## amorphous SiO2 of ordinary density, built by bond switching, one He atom, at one cell's lowest site, centred 3.07 Å from the nearest atom of the undisturbed glass, closest contact He to O 3.08 Å, at rest
r²SCAN+rVV10 results
remark: the glass is a bond-switching model
highest harmonic frequency from the guest-only partial Hessian: 110 cm-1
ω_harm of the guest (2nd highest mode, fixed host): 70 cm-1

## otherwise clean GaN(10-10), with one Al atom in the nearest like top site that isn't bonded to the site, reaction CH3* + H* → CH4(g) (recombinative desorption) at two bonded surface atoms (Ga-CH3 and N-H), 1.32 nm² cell
r²SCAN+rVV10 results
d(C–H) at the TS (bond formed): 1.37 angstrom
R(Ga-C) in the transition-state geometry, bond broken: 2.20 angstrom
R(N-H) in the transition-state geometry, bond broken: 1.45 angstrom
lower limit of the transition-state imaginary frequency: 1510 cm-1

## W(110), with half a layer of O in threefold hollows (2×1)
rev-vdW-DF2 results
work function Φ: 5.33 eV

## electron-impact ion-pair formation from gas-phase BH(PH₃) producing BH⁻ and PH₃⁺
PBE0-D3(BJ)//ωB97X-D3(BJ) results
remark: not checked against measurements
0 K thermochemical limit for the reaction: 10.72 eV

## amorphous In-Ga-Zn oxide (In:Ga:Zn = 1:1:4), O atom (bonded to 1 Ga and 2 Zn; 2.69 Å from the defect) at an O vacancy holding two H (charge 0; as two H on metals; the missing O was bonded to 1 In and 3 Zn; nearest metals Zn at 1.9 Å, Zn at 2.1 Å, Zn at 2.3 Å, In at 2.6 Å and Zn at 3.1 Å)
r²SCAN results
remark: such values missed their lab check; a learned potential made the glass
oxygen-17 quadrupolar coupling C_Q: 5.15 MHz
EFG asymmetry parameter η: 0.61

## amorphous Al₂O₃ with 7.2 F/nm², reaction Al* + F* + HCOOH(g) → Al(HCOO)* + HF(g) at a top Al atom (originally bonded to 2 O and 2 F), 1.11 nm² cell
ωB97M-V//r²SCAN+rVV10 results
remark: not checked against measurements; one patch of a glass that a learned potential made; the surface is metastable, as it has a lower form
ΔE of ligand uptake: -0.29 eV

## a-Al₂O₃/a-InGaZn₄O₇ stack, Ga atom (bonded to 5 O at 1.84 to 2.01 Å; 4.6 Å into the amorphous InGaZn4O7 from the interface) in a stack
HSE06 results
remark: one small model of the interface
Ga IAO charge (ground state): 0.96 e

## a 5-atom Ag cluster on Cu(111), lowest form found, unreacted with the surface
GGA-PBEsol results
remark: the same calculation in r2SCAN+rVV10 missed its lab check
Eb = [n E_adatom/slab − E_cluster/slab − (n − 1) E_slab]/n: 0.20 eV
detachment energy of one atom to an isolated adatom: 0.37 eV
ΔE per atom relative to bulk metal: 0.26 eV
binding energy per atom relative to free atoms (positive = bound): 2.83 eV
reaction energy for dissociation into adsorbed fragments of 3 and 2 atoms: 0.56 eV

## the gas-phase reaction BiH2(SMe) → BiH2 + SMe
ωB97M-V//PBE0-D3(BJ) results
remark: not checked against measurements
bond dissociation enthalpy at 298 K: 203.7 kJ/mol
reaction Gibbs energy, ΔrG, at T = 298 K and p = 1 bar: 158 kJ/mol
reaction Gibbs energy, ΔrG, at T = 500 K and p = 1 bar: 127 kJ/mol
reaction Gibbs energy, ΔrG, at T = 700 K and p = 1 bar: 97 kJ/mol

## non-crystalline HfO₂ with 6.7 surface OH groups per square nanometer, H2 adsorbed on a full inhibitor layer of 3-hexyne (bound by hexyne + H* → C6H11*; 2.5 per nm²), 1.19 nm² cell, gas at 10 Pa
transition-state theory on ωB97M-V//r²SCAN+rVV10 results
remark: r2SCAN+rVV10 missed its lab check on layers' densities and losses; one patch of a glass that a learned potential made
log10 of the fractional coverage of physisorbed or chemisorbed intact molecules in equilibrium with the gas at 250 °C, not counting reactions: -7.9

## non-defect Zn-O bond near the interface of a-InGaZn₄O₇ covered by a-HfO₂, 0.2 Å into the amorphous HfO2 from interface 1, total charge 0, reaction: among the atoms of Zn-O + H2O, a step that breaks O-Hf and O-H and forms Ga-O, Zn-O, Zn-O, O-Hf and O-H
r²SCAN results
remark: one path at one site in one model; the products have a lower arrangement; not checked against measurements
final-state energy, EFS, with the bare neutral site and H₂O in the gas phase as the energy zero: 0.27 eV

## a-In-Zn-O (cation ratio In:Zn = 1:1), Zn atom (neighbours O at 1.93, 1.97 and 2.01 Å; nearest metal Zn at 2.78 Å; 1.67 Å from the defect) with the most spin in its sphere at an O vacancy (charge +1; the missing O was bonded to 1 In and 2 Zn; nearest metals Zn at 1.7 Å, Zn at 1.9 Å, In at 2.1 Å, Zn at 3.4 Å and Zn at 3.5 Å)
HSE06 on r²SCAN geometries results
remark: a learned potential made the glass; this form is never the stable one in HSE06
s contribution to the local spin moment in the PAW sphere: 0.054 electrons
p-orbital spin population in the atom's PAW sphere: 0.056 electrons
d-orbital spin population in the atom's PAW sphere: 0.000 electrons

## tantalum (Ta) in Im-3m, self-supporting film (orientation (100), thickness 0.66 nm), 4 atomic layers, 300 K, current along [001]
PBEsol + non-self-consistent spin-orbit coupling on rescaled r²SCAN geometries results
remark: not checked against measurements
width-normalized ballistic conductance at ΔEF = -0.2 eV: 9.07 G₀/nm
width-normalized ballistic conductance at ΔEF = -0.1 eV: 8.49 G₀/nm
width-normalized ballistic conductance at ΔEF = +0.1 eV: 7.98 G₀/nm
width-normalized ballistic conductance at ΔEF = +0.2 eV: 8.09 G₀/nm

## gaseous CF2I, name: difluoroiodomethyl radical
B2GP-PLYP-D3(BJ)//ωB97X-D3(BJ) results
adiabatic IE: 8.08 eV

## anatase TiO₂ supercell of 16 formula units with 1 La and 1 Ta substituting for Ti, lowest arrangement found, stress-free, space group C2, the ideal anatase cell's axes a ≤ b, single domain at 0 K and fixed strain
GGA-PBEsol results
remark: the same calculation in r2SCAN+rVV10 missed its lab check; the cell is polar, so this may be a frozen ferroelectric's response
average total (electronic + ionic) dielectric constant: 36.8
static relative permittivity along the a axis: 43.5
b-axis static k value: 43.5
total (ionic + electronic) dielectric constant in the c direction: 23.4

## YZnAl in P6₃/mmc, r2SCAN structure
r²SCAN results
G/A (ballistic) across (0001): 0.379 ×10¹⁵ S/m²
G/A (ballistic) across (10-10): 0.482 ×10¹⁵ S/m²
G/A (ballistic) across (11-20): 0.501 ×10¹⁵ S/m²
G/A (ballistic) across (10-11): 0.490 ×10¹⁵ S/m²

## gaseous ZrF4(NH2Me)
PBE0-D3(BJ) results
dipole moment μ: 5.44 D
energy of the highest-lying occupied molecular orbital: -9.41 eV
calculated ε_LUMO − ε_HOMO: 8.68 eV
zero point energy: 198.7 kJ/mol
standard absolute molar entropy, 298 K: 420 J/(mol K)
wavenumber of the strongest IR-active mode in the harmonic approximation: 647 cm-1

## rearranged clean β-Ga₂O₃(010) + 2.9 adsorbed HF per nm², reaction HF(g) → HF(surface, split or whole), 1.37 nm² cell
r²SCAN+rVV10 results
remark: not checked against measurements; a rebuilt layer, which a real surface needn't reach
integral reaction energy at this coverage, averaged from zero coverage: -2.29 eV
mean differential reaction energy over the coverage step from 0.7 per nm² to this coverage: -2.21 eV

## silicon-I, Ni_Si, in its lowest form at each charge
DD-r²SCAN results
remark: the spin is unsure
relaxation volume of the defect with charge 0: -8.4 Å^3
minimum dE_f/dε over defect orientations for biaxial tensile strain in the (001) plane, charge state 0: -16 meV/%
maximum dE_f/dε over defect orientations for biaxial tensile strain in the (001) plane, charge state 0: 213 meV/%
dE_f/dε for uniaxial stress ∥ [110] (ε > 0 in tension, q = 0, min. over orientations): -54 meV/%
strain sensitivity of the defect formation energy under [110] uniaxial tensile stress, signed maximum over orientations (q = 0): 100 meV/%

## clean molybdenum (110) surface, reaction Mo(cht)(CO)3 → Mo(cht)(CO)2* + CO* (Mo(cht)(CO)3 = tricarbonyl(cycloheptatriene)molybdenum) at a full inhibitor layer of aniline (bound by aniline → C6H6N* + ½ H2; 2.6 per nm²), 1.54 nm² cell
r²SCAN+rVV10 results
remark: not checked against measurements; a higher saddle may lie on the way; from a constrained structure, not a true saddle
TS energy relative to separated reactants: 1.17 eV
activation barrier relative to the adsorbed state: 1.91 eV
change in transition-state energy due to the inhibitor (inhibited − uninhibited, most favorable site on each): 6.77 eV

## isolated neutral H–Fe atom pair, lowest electronic state found, classical scattering by the repulsive part of the potential, H striking Fe at rest, by laboratory energy
scalar-relativistic r²SCAN results
remark: not checked against measurements
Sn at 102 eV: 2.65 eV Å²
Sn at 305 eV: 3.71 eV Å²
Sn at 1018 eV: 4.28 eV Å²
Sn at 3054 eV: 3.69 eV Å²

## Na and Ga co-doped wurtzite ZnO (4.17% and 4.17% of cation sites, respectively), stress-free, one quasi-random Zn44Na2Ga2O48 cell
HSE06 results
remark: not checked against measurements
piezoelectrically stiffened longitudinal sound velocity along the c axis: 6.37 km/s

## reaction Ru(Me-amd)2(CO)* → Ru(Me-amd)(CO)* + Me-amd* on Ru(10-11), Me-amd: N,N'-dimethylacetamidinate
rev-vdW-DF2 results
remark: this method puts whole depositions too far uphill; close to its periodic image, so may depend on the cell's size
ΔE_rxn (species adsorbed separately): -0.58 eV

## an isolated pair of neutral Rb and Au atoms, lowest electronic state found, spin-unrestricted
scalar-relativistic r²SCAN results
⟨S^2⟩ at 0.8 Å separation: 0.00
⟨S^2⟩ at 0.9 Å separation: 0.00
⟨S^2⟩ at 1 Å separation: 0.00
⟨S^2⟩ at 1.1 Å separation: 0.00
⟨S^2⟩ at 1.2 Å separation: 0.00
⟨S^2⟩ at 1.3 Å separation: 0.00

## gaseous WPhF5, name: pentafluoro(phenyl)tungsten
PBE0-D3(BJ)//ωB97X-D3(BJ) results
remark: not checked against measurements
vertical IE: 9.69 eV
adiabatic ionization energy (rearranged cation): 9.21 eV
EA_vert: 2.53 eV
adiabatic electron affinity EA_ad: 2.97 eV
anion VDE: 3.46 eV

## decomposition of chemisorbed or physisorbed Al(C₂H₅)₂Cl to surface-bound Al(C₂H₅)₂ and Cl on Al/Sc-terminated Al₃Sc(111)
harmonic transition-state theory on optB88-vdW//rev-vdW-DF2 results
remark: the same calculation in rev-vdW-DF2 missed its lab check on barriers; no saddle was found on the path
base-10 logarithm of the forward reaction rate constant in s⁻¹ at 200 °C: 11.5
base-10 logarithm of the forward reaction rate constant in s⁻¹ at 300 °C: 11.9
base-10 logarithm of the forward reaction rate constant in s⁻¹ at 400 °C: 12.1
lg(k_rev/s⁻¹) at 300 °C, site-normalised, unit coverages: 11.6
common logarithm of the reaction probability per molecule striking the surface from the gas at 300 °C: 0.0

## amorphous In-Ga oxide (In:Ga = 1:5), Ga atom (with a share of the trapped electrons; neighbours O at 1.90, 1.90 and 1.92 Å; nearest metal Ga at 2.56 Å; 1.35 Å from the defect) at an O vacancy (charge 0; the missing O was bonded to 4 Ga; nearest metals Ga at 1.3 Å, Ga at 1.6 Å, Ga at 2.3 Å, Ga at 2.3 Å and Ga at 3.4 Å)
HSE06 on r²SCAN geometries results
remark: such values missed their lab check; a learned potential made the glass; the sign means little, as η is near 1
⁷¹Ga quadrupole coupling constant (C_Q): -20.8 MHz
EFG asymmetry parameter η: 1

## asymmetric Σ75 (3 -4 0)/(2 -11 10) coincidence site lattice boundary of 52.2° misorientation in CsCl-type IrAl with Ir substituted for Al, lowest arrangement found, 5.95 antisite atoms per nm²
PBEsol+SOC + Landauer transport results
remark: the same calculation in r2SCAN missed its lab check on pure metals' clean boundaries; may not be converged
AR: 8.60 fΩ m²
mean reflection coefficient for electrons arriving from the (3 -4 0) grain: 72.3 %
mean reflection coefficient for electrons arriving from the (2 -11 10) grain: 72.7 %
Landauer conductance per unit area: 0.08427 ×10¹⁵ S/m²

## amorphous phase of In-Ga-Zn-O with 1:4:1 cation stoichiometry, Ga atom (with a share of the trapped electrons; neighbours O at 1.86, 1.89 and 1.97 Å; nearest metal In at 2.77 Å; 1.41 Å from the defect) at an O vacancy holding one H (charge -1; as H on metal; the missing O was bonded to 1 In and 2 Ga; nearest metals Ga at 1.4 Å, In at 1.9 Å, Ga at 2.1 Å, In at 3.4 Å and Ga at 3.5 Å)
r²SCAN results
remark: a learned potential made the glass; metals trap two of the electrons, and in HSE06 such forms are almost never as stable as charge +1
Δns in the atomic sphere relative to the same atom without the defect: 0.08

## amorphous SiBCN with 8 at.% H (Si₂₈B₂₄N₅₄C₈H₁₀ model), one Kr atom, at one cell's bottleneck, in a ring of 5 Si, 4 B, 1 C and 8 N atoms, centred 1.68 Å from the nearest atom of the undisturbed glass, closest contact Kr to H 1.94 Å, at the transition state
r²SCAN+rVV10 results
remark: the glass is a bond-switching model
Bader topological charge of Kr: 0.02 e
greatest distance moved by any atom of the glass: 0.27 angstrom
strain energy of the glass network: 0.32 eV

## bare TiN(100), reaction C4H12NSi* + H2 → C4H13NSi + H* at a full inhibitor layer of bis(dimethylamino)dimethylsilane (bound by SiMe2(NMe2)2 → SiC4H12N* + C2H6N*; 1.1 per nm²), 1.78 nm² cell
RPBE//r²SCAN+rVV10 results
remark: r2SCAN+rVV10 missed its lab check on layers' densities and losses; its electronic state is in doubt; other bonds change too
activation barrier relative to the adsorbed state: 1.66 eV
TS energy relative to separated reactants: 2.00 eV
adsorbed-product state energy with respect to the isolated reactants: 0.78 eV
energy cost of desorbing the volatile by-product: -0.86 eV

## 4H-silicon carbide in P6₃mc, (V_Si–Hᵢ) defect complex, 4H polytype, charge 0, spin 3/2, on the hexagonal site of Si, about C3v symmetry, nucleus: C with 4 Si at 1.88 to 1.89 Å, 2.91 Å from the atom with the most spin, mean of 3 alike
PBEsol on HSE06 geometries results
remark: a state with opposed spins is lower; not HSE06's ground state
¹³C isotropic hyperfine parameter a_iso: 4.62 MHz
¹³C anisotropic hyperfine parameter b (A∥ = a + 2b): 1.82 MHz
Voronoi atomic spin population ρ: 0.051 electrons